First-principles data

## layered hexagonal phase of ZnO with a cadmium cation fraction of 25%, constrained to stay flat, in-plane lattice fixed to that of wurtzite (0001) at 0% biaxial strain, one Zn36Cd12O48 special quasirandom structure
r²SCAN results
remark: not checked against measurements
relative energy with respect to the wurtzite film: 226.7 meV per formula unit

## layered hexagonal phase of GaN containing magnesium at 16.7% and titanium at 16.7% of the cation sites, constrained to stay flat, in-plane lattice fixed to that of wurtzite (0001) at +2% biaxial strain, one Ga32Mg8Ti8N48 special quasirandom structure
GGA-PBEsol results
remark: not checked against measurements
relative energy with respect to the wurtzite film: 249.8 meV per formula unit